Calculated properties

Compound	Space group	System	Theory	Remark	Result
In2Al3N5	R-3m	+2.4% biaxial strain in the (0001) plane	DFT (r2SCAN)	-	orientationally averaged effective hole mass (harmonic average) 0.807 m0; strain energy 19.53 meV/atom; mean in-plane normal stress in the tension-positive convention 12.55 GPa
BiSbSTe2	R3m	-	DFT-LDA	doubtful: the gap is so narrow that the bands may be inverted	orientationally averaged effective hole mass (harmonic average) 0.357 m0
GaInAl2N4	P4/mmm	at 2 GPa	revPBE	doubtful	orientationally averaged effective hole mass (harmonic average) 0.460 m0
Li2TaNbO6	R3	+3% uniaxial strain along [0001], other dimensions held	DFT (PBE)	-	orientationally averaged effective hole mass (harmonic average) 1.820 m0; strain energy 6.362 meV/atom; uniaxial tensile stress (negative in compression) 6.582 GPa
KS2Y	R-3m, no. 166	uniaxial strain ε = +0.5% along [11-20]	DFT (PBEsol)	-	orientationally averaged effective hole mass (harmonic average) 0.540 m0; strain energy 0.138 meV/atom; uniaxial tensile stress (negative in compression) 0.395 GPa
C2N2S2Sr	C2/c, no. 15	-	optB88-vdW	doubtful	orientationally averaged effective hole mass (harmonic average) 1.572 m0
Ge2SbScTe5	P3m1, no. 156	+0.75% isotropic strain within the (0001) plane	DFT-LDA	-	orientationally averaged effective hole mass (harmonic average) 0.123 m0
Al3As2Ga2P3	R3m, no. 160	+1.5% biaxial strain in (0001), no Poisson relaxation	DFT (PBE)	-	orientationally averaged effective hole mass (harmonic average) 0.215 m0; strain energy 5.326 meV/atom; mean in-plane normal stress in the tension-positive convention 2.599 GPa
HfO4Ti	P-42_1m, no. 113	+1% uniaxial deformation along [100], cell otherwise fixed	rev-vdW-DF2	-	orientationally averaged effective hole mass (harmonic average) 2.316 m0; strain energy 0.934 meV/atom; uniaxial tensile stress (negative in compression) 2.630 GPa
Pb2HfTiO6	R3m	-	DFT (PBEsol)	-	orientationally averaged effective hole mass (harmonic average) 0.592 m0; relative energy E_rel (reference: P4/mmm structure) -26.97 meV/atom
Mo2S3Se	-	two-dimensional (2D) nanosheet, uniaxial strain of +2.4% parallel to the shortest primitive vector, no Poisson relaxation	DFT (PBEsol)	doubtful	orientationally averaged effective hole mass (harmonic average) 3.111 m0
SrPbTi2O6	I-42m	-	DFT-LDA	doubtful	orientationally averaged effective hole mass (harmonic average) 1.052 m0
LiNa5S6	Amm2, no. 38	-	DFT (r2SCAN)	-	orientationally averaged effective hole mass (harmonic average) 0.950 m0
InLiO2	R-3m, no. 166	-	DFT (r2SCAN)	doubtful	orientationally averaged effective hole mass (harmonic average) 1.797 m0
HfO2	-	two-dimensional (2D) nanosheet	DFT (PBEsol)	-	orientationally averaged effective hole mass (harmonic average) 1.659 m0
xenotime-type O4PSc	-	-1% isotropic strain within the (001) plane	DFT-LDA	-	orientationally averaged effective hole mass (harmonic average) 1.971 m0; strain energy 2.081 meV/atom; mean in-plane normal stress in the tension-positive convention -3.400 GPa